r2SCAN+rVV10 run on substrate-free HfO₂ film with a thickness of 12 cation layers, cut parallel to the (101) plane of the polar Pca21 crystal, polar axis: c, supercell: 1×2, negative-to-positive face transfer: 1 O²⁻ per 73 Å² (remark: not checked against measurements) finished: spacing between cation layers 1 and 2 (counted from the polarization's positive face) = 1.443 Å, spacing between cation layers 2 and 3 (counted from the polarization's positive face) = 1.984 Å, spacing between cation layers 3 and 4 (counted from the polarization's positive face) = 1.791 Å, spacing between cation layers 4 and 5 (counted from the polarization's positive face) = 1.809 Å, spacing between cation layers 5 and 6 (counted from the polarization's positive face) = 1.809 Å, spacing between cation layers 6 and 7 (counted from the polarization's positive face) = 1.814 Å
r2SCAN+rVV10 run on isolated TiO₂(001) slab of 3 cation planes built from the α-PbO₂-like Pbcn phase, clean slab, indexed to a 4.5 × 5.5 × 4.9 Å bulk cell (remark: not checked against measurements) finished: spacing between cation layers 1 and 2 (counted from the surface, mean of both faces) = 2.404 Å
r2SCAN+rVV10 run on free-standing (110) film of 10 cation layers cut from zinc blende (F-43m) AlN, orientation referred to a 4.4 Å × 4.4 Å × 4.4 Å cell, 2×2 periodic cell, after adsorption of 3 H₂O per 54 Å² on each face (remark: not checked against measurements) finished: spacing between cation layers 1 and 2 (counted from the surface, mean of both faces) = 1.584 Å, spacing between cation layers 2 and 3 (counted from the surface, mean of both faces) = 1.526 Å, spacing between cation layers 3 and 4 (counted from the surface, mean of both faces) = 1.552 Å, spacing between cation layers 4 and 5 (counted from the surface, mean of both faces) = 1.538 Å, spacing between cation layers 5 and 6 (counted from the surface, mean of both faces) = 1.547 Å
r2SCAN+rVV10 run on M-phase (P21/c) ZrO₂ (101) film with 8 layers of metal ions and vacuum on both sides, unpassivated (remark: not checked against measurements) finished: spacing between cation layers 1 and 2 (counted from the surface, mean of both faces) = 1.245 Å, spacing between cation layers 2 and 3 (counted from the surface, mean of both faces) = 1.984 Å, spacing between cation layers 3 and 4 (counted from the surface, mean of both faces) = 1.623 Å, spacing between cation layers 4 and 5 (counted from the surface, mean of both faces) = 1.750 Å
r2SCAN+rVV10 run on freestanding Hf₀.₅Zr₀.₅O₂ membrane with (101) faces and 5 cation layers, derived from the tetragonal P42/nmc polymorph, Miller indices referred to a 3.6 × 3.6 × 5.2 Å cell, alternating Hf and Zr planes, 1 NH₃ adsorbed per 45 Å² cell on each surface (remark: not checked against measurements; it may have no barrier to the lower form; sensitive to the arrangement of H; only metastable) finished: spacing between cation layers 1 and 2 (counted from the face with the higher vacuum level) = 2.925 Å, spacing between cation layers 2 and 3 (counted from the face with the higher vacuum level) = 2.948 Å, spacing between cation layers 3 and 4 (counted from the face with the higher vacuum level) = 2.940 Å, spacing between cation layers 4 and 5 (counted from the face with the higher vacuum level) = 2.924 Å
r2SCAN+rVV10 run on free-standing (110)-cut slab of CaF₂-type CeO₂ (Fm-3m) containing 8 cation planes, 2 HF adsorbed on each surface per 42 Å² cell (remark: not checked against measurements; sensitive to the arrangement of H) finished: spacing between cation layers 1 and 2 (counted from the face with the higher vacuum level) = 1.903 Å, spacing between cation layers 2 and 3 (counted from the face with the higher vacuum level) = 1.929 Å, spacing between cation layers 3 and 4 (counted from the face with the higher vacuum level) = 1.916 Å, spacing between cation layers 4 and 5 (counted from the face with the higher vacuum level) = 1.927 Å, spacing between cation layers 5 and 6 (counted from the face with the higher vacuum level) = 1.901 Å, spacing between cation layers 6 and 7 (counted from the face with the higher vacuum level) = 1.967 Å
r2SCAN+rVV10 run on substrate-free film of 6 cation layers cut parallel to (101̄0) from a wurtzite-type GaN crystal (P63mc), double-sided adsorption, 2 NH₃ per side per (2×1) cell of 33 Å² (remark: not checked against measurements) finished: spacing between cation layers 1 and 2 (counted from the surface, mean of both faces) = 2.770 Å, spacing between cation layers 2 and 3 (counted from the surface, mean of both faces) = 2.757 Å, spacing between cation layers 3 and 4 (counted from the surface, mean of both faces) = 2.755 Å
r2SCAN+rVV10 run on isolated SnO₂(001) slab of 5 cation planes built from the α-PbO₂-like Pbcn phase, clean slab, indexed to a 4.7 × 5.7 × 5.2 Å bulk cell (remark: not checked against measurements) finished: spacing between cation layers 1 and 2 (counted from the surface, mean of both faces) = 2.631 Å, spacing between cation layers 2 and 3 (counted from the surface, mean of both faces) = 2.651 Å